Computed values

| compound | system | theory | remark | result |
|---|---|---|---|---|
| gaseous BH(NH3) | name: amminehydridoboron | ωB97X-D3(BJ) | a ground state's spin is unsure | E_ZPE 1.280 eV; smallest harmonic wavenumber 119 1/cm; highest normal-mode frequency (harmonic) 3598 1/cm |
| gaseous SnMe2F2⁻ | doublet, anion of: difluorodimethyltin | ωB97X-D3(BJ) | - | E_ZPE 2.009 eV |
| gaseous CuCp(OH2)⁺ | doublet, rearranged, cation of: aqua(cyclopentadienyl)copper | ωB97X-D3(BJ) | - | E_ZPE 2.890 eV |
| gaseous AlMe(SMe)⁺ | singlet, cation of: (methanethiolato)(methyl)aluminium | ωB97X-D3(BJ) | - | E_ZPE 2.058 eV |